Computed values

| compound | space group | system | theory | calculated energy gap [eV] |
|---|---|---|---|---|
| Mg3SnSSe3 | Cm, No. 8 | - | HSE06 | 1.40 |
| ZrTaNb | Cm, No. 8 | - | PBEsol | 0.00 |
| alpha-Na2UO4(1 0 0) surface | - | t_film = 14.2 Å | HISS+SOC | 4.15 |
| Rb2OsO4(1 0 1) surface | I-42m, No. 121 | t_film = 5.1 Å | sX-LDA | 2.10 |